Task: estimate the HSE06 result for Ta on Hf's site next to Y on Zr's site in HfZrO4 (space group Pc) (polar orthorhombic phase, Hf and Zr in alternate (001) planes, charge +1, spin 1/2, about C1 symmetry, nucleus: Ta with 7 O at 1.92 to 2.26 Å, part of the defect, 4.84 Å from the atom with the most spin) (remark: transition-metal guests' couplings missed their lab check; a lower, rearranged state exists; the isotropic part lacks core polarization; in a test radical the isotropic part was over 25% off the all-electron value).
Answer: tantalum-181 axial hyperfine constant (A∥ − a)/2 0.15 MHz

Task: estimate the DD-PBE0 on HSE06 geometries result for a Ta–Sc defect pair (Ta_Zr–Sc_Zr) in monoclinic zirconium(IV) oxide (space group P2_1/c, #14) (charge +1, spin 1/2, about C1 symmetry, nucleus: Ta with 7 O at 1.94 to 2.22 Å, part of the defect, 4.83 Å from the atom with the most spin) (remark: transition-metal guests' couplings missed their lab check; the isotropic part lacks core polarization).
Answer: tantalum-181 axial hyperfine constant (A∥ − a)/2 0.04 MHz

Q: What does DD-PBE0 on HSE06 geometries give for a Ta–Sc defect pair (Ta_Hf–Sc_Hf) in o-hafnium(IV) oxide (space group Pca2_1, #29) (charge +1, spin 1/2, about C1 symmetry, nucleus: Ta with 7 O at 1.89 to 2.21 Å, part of the defect, 3.48 Å from the atom with the most spin) (remark: transition-metal guests' couplings missed their lab check; the electron may be partly the host's own; the isotropic part lacks core polarization)?
A: The tantalum-181 axial hyperfine constant (A∥ − a)/2 is 0.13 MHz.

Q: What does r2SCAN on HSE06 geometries give for a Ta substitutional on Al (Ta_Al) in AlN (aluminium nitride) (charge 0, spin 1, about C3v symmetry, nucleus: Ta with 5 N at 2.04 to 2.65 Å, part of the defect and with the most spin) (remark: transition-metal guests' couplings missed their lab check; the orbital term is left out, and may be large; the isotropic part lacks core polarization; in a test radical the isotropic part was over 25% off the all-electron value)?
A: The tantalum-181 axial hyperfine constant (A∥ − a)/2 is 20.8 MHz.